Within HSE06, Na$_4$ZnO$_3$ (space group #12) is found to have a calculated band gap of 3.1 eV. Within PBE-D4, Zr in siliceous MER zeolite containing 0 Ge is found to have a binding energy E$_b$ of adsorbed CH$_3$CN of 97.6 kJ mol⁻¹, a density (calc.) of 1.84 g/cm3 and a pore limiting diameter of 2.5 angstrom.